First-principles data

AgCd2AlTe4 [I-42m], Pd dopant on an Al site (Pd_Al) | the study of a defect (r2SCAN+rVV10, against HSE06's band edges) | energy of formation of the defect with the Fermi energy at the gap centre, in the growth limit that favours it 1.81 eV
TlAgPbAs2S5 [P-1] | HSE | calculated bandgap energy 2.12 eV
Co7NiSi16 [Fm-3m], interstitial Cl | r²SCAN | change in total magnetic moment of the cell on adding one Cl atom 0.00 Bohr magnetons
CoAlSi [P21/m], (010) surface, no spin | r²SCAN | E_vac − E_F 4.85 eV